DFT results

With DFT-r2SCAN, we obtain for K₅H₄Cl (R3̄m, #166) a mean Bader charge (K) of 0.80 e, a mean Bader charge (H) of -0.79 e and a mean Bader charge (Cl) of -0.85 e.
With DFT-r2SCAN, we obtain for MoCo₂B₄ (Immm, #71) a mean Bader charge (Mo) of 1.10 e, a mean Bader charge (Co) of 0.26 e and a mean Bader charge (B) of -0.40 e.
With r2SCAN+rVV10, we obtain for NaTlIn₂Br₄ (P2/m, #10) a mean Bader charge (Na) of 0.88 e, a mean Bader charge (Tl) of 0.64 e, a mean Bader charge (In) of 0.72 e and a mean Bader charge (Br) of -0.74 e.
Calculations on Ba₃Al₂(PO₄)₄ (P1̄, #2) with DFT-r2SCAN yield a mean Bader charge (Ba) of 1.70 e, a mean Bader charge (Al) of 2.61 e, a mean Bader charge (P) of 3.88 e and a mean Bader charge (O) of -1.61 e.